Task: estimate the ωB97M-V/SMD//B3LYP-D4 result for the aqueous oxidation of the Si-Si bond of SiH-Si at a corner of a ten-atom cage cut from silicon and capped with H, as on a (111) face (a cluster model of silicon) by H2O2 with F⁻ (extra explicit H2O: 3, etchant: 1 M and preassociated, oxidation: multistep) (remark: this method missed its lab check; the change with temperature is unreliable).
Answer: Gibbs energy barrier at 80 °C (largest rise from the reactants or any minimum reached first) 113.5 kJ/mol and log10 of the Eyring rate per bond in s⁻¹ (80 °C, 1 mol/L of preassociated etchant) -3.9

Q: What does RPBE ΔSCF on r²SCAN+rVV10 geometries give for an N atom (in H3N2; bonded to 2 H and N, and to Pd of the surface) of the adsorbed product of the step N2H4 → NHNH2* + H* (N2H4 dissociates at a bond to H) on bare Pd(111) slab (surface coverage 0.95 nm⁻²) (remark: not checked against measurements; the product may have lower forms)?
A: The core-level N 1s binding-energy shift (relative to N bonded to 2 H and N in gaseous N2H4, after adding the adsorbate-free surface's work function) is -0.60 eV.